DFT results

Crystal & Space group & Functional & Result \\
\hline
ZnMgF4 & Pnc2 & r²SCAN & effective electron mass in the c direction 0.51 m0; conduction-band effective mass along a 0.52 m0; effective electron mass in the b direction 0.54 m0 \\
PdSr2H4 & Pnma & r²SCAN & conduction-band effective mass along a 0.58 m0; effective electron mass in the b direction 0.62 m0; effective electron mass in the c direction 2.1 m0 \\
AlKRb2P2 & Ibam & r²SCAN+rVV10 & conduction-band effective mass along a 0.21 m0; effective electron mass in the b direction 0.26 m0; effective electron mass in the c direction 0.31 m0 \\
Mo2O3(PO4)2 & P21/m & r²SCAN & effective electron mass in the b direction 3.8 m0; m_e* at 17° from a 9.5 m0 \\